Calculated properties

Q: What does r2SCAN+rVV10 give for Sb2O2BrCl (space group P4mm)?
A: The conduction-band effective mass parallel to the ab plane is 0.28 m_e and the electron effective mass along [001] is 0.99 m_e.